| Compound | Space group | Functional | Result |
|---|---|---|---|
| Fe₅OsBe₄Si₆ | P4/mmm | PBEsol | crystallographic density Dx 6.94 g/cc; decomposition energy (negative if stable) 79 meV/atom; DOS(EF) 0.11 per eV per atom |
| MgZnSiO₄ | R3 | r²SCAN | crystallographic density Dx 3.47 g/cc; decomposition energy (negative if stable) 18 meV/atom; crystal binding energy relative to isolated atoms 5.40 eV/atom |
| ScGeSbTe₄ | Pnma | r²SCAN | crystallographic density Dx 5.34 g/cc; decomposition energy (negative if stable) 36 meV/atom; crystal binding energy relative to isolated atoms 3.34 eV/atom |
| Rh₃IrS₆ | P1̄ | r2SCAN+rVV10 | crystallographic density Dx 7.36 g/cc; decomposition energy (negative if stable) -2 meV/atom; crystal binding energy relative to isolated atoms 4.97 eV/atom |
| SnMoO₄ | P2₁/c | r²SCAN | crystallographic density Dx 6.68 g/cc; decomposition energy (negative if stable) 11 meV/atom; crystal binding energy relative to isolated atoms 5.35 eV/atom; DOS(EF) 0.10 per eV per atom |
| Ge9O3N10 | P63/m | r²SCAN | crystallographic density Dx 4.13 g/cc; decomposition energy (negative if stable) 28 meV/atom; crystal binding energy relative to isolated atoms 4.62 eV/atom |
| GaSiAsSe | R3m | vdW-DF3-opt2 | crystallographic density Dx 4.39 g/cc; decomposition energy (negative if stable) 24 meV/atom |
| CsCu3O2 | P-3m1 | r²SCAN | crystallographic density Dx 4.68 g/cc; decomposition energy (negative if stable) -13 meV/atom; crystal binding energy relative to isolated atoms 3.83 eV/atom |
| NiCmO₃ | Pnma | r²SCAN | crystallographic density Dx 10.65 g/cc; decomposition energy (negative if stable) -44 meV/atom; crystal binding energy relative to isolated atoms 5.75 eV/atom; DOS(EF) 0.13 per eV per atom |
| KMg₂ScSe₂S₂ | P3̄m1 | r²SCAN | crystallographic density Dx 3.02 g/cc; decomposition energy (negative if stable) 57 meV/atom; crystal binding energy relative to isolated atoms 4.13 eV/atom |
| Ba₂ZrWO₆ | Fm3̄m | r²SCAN | crystallographic density Dx 7.62 g/cc; decomposition energy (negative if stable) 80 meV/atom; crystal binding energy relative to isolated atoms 6.56 eV/atom; DOS(EF) 0.23 per eV per atom |
| Mg2Hg2Te3I2 | I-4m2 | rev-vdW-DF2 | crystallographic density Dx 5.40 g/cc; decomposition energy (negative if stable) 37 meV/atom |
| Pt₅BeSi₂ | P4/nmm | r²SCAN | crystallographic density Dx 14.95 g/cc; decomposition energy (negative if stable) 19 meV/atom; crystal binding energy relative to isolated atoms 5.94 eV/atom; DOS(EF) 0.24 per eV per atom |
| OsGa₂ | I4/mmm | r²SCAN | crystallographic density Dx 12.97 g/cc; decomposition energy (negative if stable) 88 meV/atom; crystal binding energy relative to isolated atoms 4.77 eV/atom; DOS(EF) 0.01 per eV per atom |
| RaZnCl2F2 | Cmc21 | r²SCAN | crystallographic density Dx 5.32 g/cc; decomposition energy (negative if stable) 82 meV/atom; crystal binding energy relative to isolated atoms 3.91 eV/atom |
| Mg3Pt3Ge4 | Im-3m | r²SCAN | crystallographic density Dx 8.82 g/cc; decomposition energy (negative if stable) 55 meV/atom; crystal binding energy relative to isolated atoms 4.30 eV/atom; DOS(EF) 0.21 per eV per atom |